Computed values

Nb1 S3 (space group P2_1/c, monoclinic) by r2SCAN+rVV10 -> n(Nb 4d) per atom summed over filled states 4.0, occupied Nb 4d band centre relative to the VBM -3.41 eV, n(S 3p) per atom summed over filled states 4.3, occupied S 3p band centre relative to the VBM -4.22 eV
Br1 Cl2 Ga1 Sr1 (space group P2_1/m, monoclinic) by r2SCAN+rVV10 -> ΔEf -1.87 eV per atom
Sc6SiP2Te3 (space group C2/m) by DFT (r2SCAN) -> N(EF) with SOC 0.38 per eV per atom
In1 Pt2 Y2 (space group Cmmm, orthorhombic) by DFT (r2SCAN) -> average Bader volume per Y atom 15.7 Å3, average Bader volume per Pt atom 25.7 Å3, average Bader volume per In atom 30.9 Å3